interstitial H in amorphous InGaZnO4 of low density (5.53 g/cm³), 168-atom sample no. 1, Fermi level at the conduction band minimum, against ½H2 by DD-PBE0 (remark: a learned potential made the glass; not checked against measurements) => ΔEf of the most stable configuration among the sites, q = +1 -0.40 eV, formation energy at the energetically preferred site for net charge -1, taking only the hydride form for the -1 state 0.26 eV